Computed values

Q: What does MS-B86bl give for VRu<sub>3</sub> in P6<sub>3</sub>/mmc, #194 (remark: doubtful: it includes the strain energy of another functional's geometry)?
A: The E<sub>f</sub> is -0.12 eV/atom.